Computed values

formula & symmetry & theory & remark & highest Γ-point phonon frequency [cm-1] \\
\hline
full-Heusler NaLi2Sb & Fm-3m, cubic & DFT (LDA) & without LO-TO splitting & 309 \\
KTe2Se6 & R-3m, rhombohedral & PET-MAD-S 1.6 (machine-learned potential) & without LO-TO splitting & 187 \\